crystal & method & remark & result \\
\hline
P-3m1 Ta2C(01-11)/C2/c LaNbO4(010) junction & r2SCAN+rVV10 & - & minimum interfacial distance 2.02 Å; dipole potential step across the interface 1.14 eV \\
interface of CaSnO3 with YScO3, strained to Ba0.5Sr0.5TiO3 (001) & a dielectric-dependent hybrid + spin-orbit coupling & - & VBO (first layer relative to the second layer) -0.922 eV; calculated bandgap of the first layer 5.01 eV; calculated bandgap of the second layer 6.69 eV \\
P6_3/mcm Hf5Si3(10-11)/I-42d AgGaTe2(101) interface & r2SCAN+rVV10 with HSE06 band edges & this method failed a lab check: a barrier's change between two metals on one substrate & φ_Bn 0.510 eV; φ_Bp 0.548 eV \\
P6_3/mmc MnAs(10-10)/Fm-3m YSe(100) junction & r2SCAN+rVV10 & - & work of interfacial separation 1.31 J/m²; minimum interfacial distance 2.81 Å; work function difference (film minus the substrate) 2.18 eV \\
P4/mbm V3B2(100)/P3_121 Te(10-10) interface & r2SCAN+rVV10 with HSE06 band edges & this method failed a lab check: a barrier's change between two metals on one substrate & φ_Bn 0.250 eV; φ_Bp 0.162 eV \\
Fm-3m Ag(111) on C2/c Ba2ZnO3(010), fit 2 & r2SCAN+rVV10 & this method failed a lab check: work of separation & work of interfacial separation 0.542 J/m² \\
P-3m1 Li2CeP2(0001)/R-3c Al2O3(0001) heterojunction & r2SCAN+rVV10 with HSE06 band edges & - & VBO (film relative to the substrate) 2.79 eV; CBO (film relative to the substrate) -3.97 eV \\
Fm-3m K2Te(110)/I-42d CuInS2(110) heterojunction & r2SCAN+rVV10 with HSE06 band edges & - & VBO (film relative to the substrate) -0.730 eV; CBO (film relative to the substrate) 0.863 eV \\
Fm-3m Au(111)/P2_1/m TiS3(001) junction, coincidence cell 2 & r2SCAN+rVV10 & - & minimum interfacial distance 2.81 Å; dipole potential step across the interface 0.223 eV \\
CoSi on Si(110) & r2SCAN & - & interfacial energy per unit area (γ_int) 1.64 J/m² \\
NiGe on ZnS(110) & r2SCAN with HSE06 band edges & this method failed a lab check: a barrier's change between two contacts on one III–V crystal; this method failed a lab check: a barrier's change between two nitrides or other such compounds on Si or Ge & φ_Bn 1.66 eV; φ_Bp 1.70 eV \\
R-3m Bi2Te2Se(0001) on P-3m1 BaMg2Bi2(0001) & r2SCAN+rVV10 with HSE06 band edges & - & VBO (film relative to the substrate) -1.63 eV; CBO (film relative to the substrate) -1.90 eV \\